Computed values

compound  symmetry  case  theory  remark  result
rhombohedral LaAlO3  R-3c  oxygen monovacancy (V_O), most stable configuration of each charge state  DD-r2SCAN  rough, as the host's stress is far from linear; not checked against measurements  pressure coefficient of the transition level's height above the valence band (+1/0) -3 meV/GPa; pressure coefficient of the transition level's depth below the conduction band (+1/0) -6 meV/GPa
α-quartz SiO2  P3221  As on Si's site next to F on O's site, in its lowest form at each charge  HSE06 hybrid DFT  energies and stresses disagree on it; not checked against measurements  pressure coefficient of the transition level's height above the valence band (0/-2) -46 meV/GPa; pressure coefficient of the transition level's depth below the conduction band (0/-2) 151 meV/GPa
CaF2  Fm-3m  vacancy of Ca, in its lowest form at each charge  HSE06 hybrid DFT  an unsure charge correction; not checked against measurements  pressure coefficient of the transition level's height above the valence band (-1/-2) 44 meV/GPa; pressure coefficient of the transition level's depth below the conduction band (-1/-2) 32 meV/GPa